First-principles data

We ran r2SCAN+rVV10 on the (100) surface of Sc2BiO (P4/nmm) (10.5 Å film) and found that its surface energy γ is 1.18 J m-2.

When Ru(V) in zircon-type YVO₄ (site fraction 1/6) is calculated with r2SCAN-L, the net magnetic moment of the simulation cell (spin only) is 1 μB and the largest atomic spin magnetic moment is 0.649 μB.